DFT results

1. Mg2PdH6 (Fm-3m, cubic): DFT (r2SCAN) volumetric mass density 3.73 g/cc, decomposition energy ΔE_d (compound minus competing phases) 222 meV per atom, cohesive energy (E_coh) 2.42 eV/atom, total DOS at the Fermi energy 0.10 per eV per atom
2. Li8PbO6 (R-3, rhombohedral): DFT (r2SCAN) hole effective mass in the heaviest direction 5.16 m_e, VB1–VB2 splitting at the VBM 0.19 eV, minimum energy separation to the next conduction band for states near the CBM 4.59 eV, smallest energy separation to the next band among states near the valence band maximum 0.00 eV
3. Ba6HgSn3Ta2O18 (I4/m, tetragonal): DFT (r2SCAN) formation energy from the elements -2.66 eV/atom
4. NaCa4Al3O9 (R-3, rhombohedral): r2SCAN, of the electrons alone, at long wavelengths refractive index 1.737, double refraction 0.005; vs expt.: NaCa4Al3O9 (phase not stated): refractive index = 1.708 (at 589 nm, middle principal value)
5. elpasolite Cs2KScCl6 (Fm-3m): r2SCAN+rVV10 highest Γ-point phonon frequency without LO–TO splitting 312 cm-1
6. Hf2PTe (P63/mmc, hexagonal): DFT (r2SCAN) formation energy from the elements -1.14 eV/atom
7. SrPtSb (P-6m2, hexagonal): DFT (r2SCAN) phonon-limited electrical resistivity at 300 K in the lowest-resistivity direction 18.69 uOhm cm, resistivity anisotropy ρ_max/ρ_min 5.68, phonon contribution to the resistivity at 77 K (Ziman formula, r2SCAN meta-GGA) 5.64 uOhm cm, temperature coefficient of the phonon-limited resistivity at 300 K in r2SCAN 0.342 % per K, Drude relaxation time at 300 K (r2SCAN) 8.3 fs, r2SCAN plasma frequency 4.79 eV
8. Sc2Mg (I4/mmm): DFT (PBEsol) volumetric mass density 2.71 g/cc, total DOS at the Fermi energy 1.18 per eV per atom